{"formula": "InGa3N2Sb2", "sg": "Cm", "case": "(010) surface, 3.8 Å film", "xc": "hybrid DFT (HSE06)", "ionization potential [eV]": 5.54}
{"formula": "In2B2PAs3", "sg": "P-4m2", "xc": "PET-OMAD-S (machine-learned potential)", "cell volume per atom [Å3/atom]": 19.5}
{"formula": "CsAuF6", "sg": "R-3m", "case": "(11-20) surface, 12.1 Å film", "xc": "PET-MAD-S 1.6 (machine-learned potential)", "specific surface energy [J m⁻²]": 0.09}
{"formula": "Y5HfP6", "sg": "C2/m", "case": "(010) surface, 17.6 Å film", "xc": "TM", "remark": "doubtful: it includes the strain energy of another functional's geometry", "specific surface energy [J m⁻²]": 1.64}
{"formula": "GaAlSTe2", "sg": "Cc", "xc": "PET-OMAD-S (machine-learned potential)", "elastic Debye temperature θ_D [K]": 210.9}
{"formula": "HfRuCo4", "sg": "F-43m", "xc": "PET-OMat-S (machine-learned potential)", "cell volume per atom [Å3/atom]": 12.8}
{"formula": "La2PdGe2", "sg": "C2/m", "case": "neutral H in an interstitial position (H_i), 30-atom cell", "xc": "WC", "density of states N(E) averaged over approximately E_F ± 0.4 eV [states/eV per atom]": 0.601}
{"formula": "YRhZnCd3", "sg": "R3m", "xc": "DFT (PBEsol)", "cell volume per atom [Å3/atom]": 18.6}